| Compound | System | Theory | Remark | Core-level C 1s binding energy (from the Fermi level, calibrated to one measured line) [eV] |
|---|---|---|---|---|
| Ru(0001), with a quarter layer of O in hcp hollows (2×2) | C atom (bonded to 3 H and N; one of 2 alike) of intact adsorbed SiMe3(NMe2), coverage 0.99 per nm² | PBEsol ΔSCF on r²SCAN+rVV10 geometries | its lab check passed, but had no case like this | 285.13 |